Calculated properties

Formula & Case & Functional & Remark & Isotropic part of the 17O hyperfine tensor at the atom with the largest spin, charge state 0 [MHz] \\
\hline
a Zn vacancy with added H near the interface of amorphous Al2O3 on amorphous InGaZn4O7 & 2.4 Å into the amorphous InGaZn4O7 from interface 1 & HSE & one site in one model; this method missed its lab check & -54.4 \\
V_Ga–2H near the a-SiO$_{2}$/a-InGaZnO$_{4}$ interface & z = 2.6 Å into amorphous InGaZnO$_{4}$, with z = 0 at interface 1 & HSE & one site in one model; this method missed its lab check & -41.7 \\